DFT results

When Al₃BP₃As [Pmm2, No. 25] is calculated with GFN1-xTB (tight binding), the lowest optical phonon frequency at Γ (imaginary shown as negative) is 65.91 cm^-1.